[r2SCAN+rVV10] SnSb2Te4 [No. 166], two-dimensional (2D) nanosheet, 1-layer slab (remark: doubtful: it includes the strain energy of another functional's geometry): heat of formation = -0.13 eV atom⁻¹
[RPBE] ordered Sn0.5Ge0.25Si0.25 [No. 160] (remark: doubtful: it includes the strain energy of another functional's geometry): heat of formation = 0.12 eV atom⁻¹
[MACE-MPA-0 (machine-learned potential)] SnPtSe4 [P2/m], sheet, 1 layer (remark: doubtful: it includes the strain energy of another functional's geometry): heat of formation = -0.34 eV atom⁻¹
[PET-OMAD-S+D3(BJ) (machine-learned potential)] MoSSe [Cm]: heat of formation = -0.89 eV atom⁻¹
[MACE-MPA-0 (machine-learned potential)] Li2InGaO4 [P-3m1]: heat of formation = -1.79 eV atom⁻¹
[GGA-PBEsol] ScInO3 [No. 148]: heat of formation = -2.63 eV atom⁻¹
[PBE+rVV10L] Cd5HgS3Te2Se [Pm] (remark: doubtful: it includes the strain energy of another functional's geometry): heat of formation = -0.45 eV atom⁻¹
[MACE-MPA-0+D3(BJ) (machine-learned potential)] ordered Hf0.5Zr0.5S2 [No. 10]: heat of formation = -1.67 eV atom⁻¹